When Rb2SHBr (space group P2_1/m) is calculated with r²SCAN+rVV10, the electrons per atom (filled shells, Rb 4p) is 6.0, the band centre from the valence band top (filled shells, Rb 4p) is -9.61 eV, the electrons per atom (filled shells, H 1s) is 0.9, the band centre from the valence band top (filled shells, H 1s) is -7.37 eV, the electrons per atom (filled shells, S 3p) is 5.0 and the band centre from the valence band top (filled shells, S 3p) is -0.92 eV.
We ran r2SCAN on Ni5Al (space group P-62m) and found that its electrons per atom (filled shells, Ni 3d) is 8.9, its band centre from the Fermi level (filled shells, Ni 3d) is -2.09 eV, its electrons per atom (filled shells, Al 3p) is 2.6 and its band centre from the Fermi level (filled shells, Al 3p) is -4.21 eV.
We ran r²SCAN+U on Pa2Mn3O8 (space group C2/m) and found that its electrons per atom (filled shells, O 2p) is 4.8 and its band centre from the valence band top (filled shells, O 2p) is -3.72 eV.
We ran r²SCAN+rVV10 on C9H8OS (space group P212121) and found that its electrons per atom (filled shells, C 2p) is 2.9, its band centre from the valence band top (filled shells, C 2p) is -4.54 eV, its electrons per atom (filled shells, H 1s) is 0.7, its band centre from the valence band top (filled shells, H 1s) is -6.00 eV, its electrons per atom (filled shells, O 2p) is 4.8 and its band centre from the valence band top (filled shells, O 2p) is -2.73 eV.
When SnSc3O (space group P4/mbm) is calculated with r2SCAN, the electrons per atom (filled shells, O 2p) is 5.0 and the band centre from the Fermi level (filled shells, O 2p) is -6.66 eV.
When Hg2BiCsBr8 (space group P-1) is calculated with r²SCAN+rVV10, the electrons per atom (filled shells, Cs 5p) is 6.0, the band centre from the valence band top (filled shells, Cs 5p) is -6.84 eV, the electrons per atom (filled shells, Bi 6s) is 2.0, the band centre from the valence band top (filled shells, Bi 6s) is -9.41 eV, the electrons per atom (filled shells, Bi 6p) is 2.0 and the electrons per atom (filled shells, Hg 5d) is 10.
We ran r²SCAN+rVV10 on BiLa3Te3 (space group R-3) and found that its electrons per atom (filled shells, La 5d) is 1.9, its electrons per atom (filled shells, La 4f) is 0.2, its band centre from the valence band top (filled shells, La 4f) is -1.19 eV, its electrons per atom (filled shells, Bi 6s) is 1.6, its band centre from the valence band top (filled shells, Bi 6s) is -9.70 eV and its electrons per atom (filled shells, Bi 6p) is 3.7.
We ran r2SCAN on Sc5Ni2Si (space group I4/mcm) and found that its electrons per atom (filled shells, Sc 3d) is 1.9, its band centre from the Fermi level (filled shells, Sc 3d) is -1.62 eV, its electrons per atom (filled shells, Ni 3d) is 8.9, its band centre from the Fermi level (filled shells, Ni 3d) is -2.16 eV, its electrons per atom (filled shells, Si 3p) is 3.5 and its band centre from the Fermi level (filled shells, Si 3p) is -2.44 eV.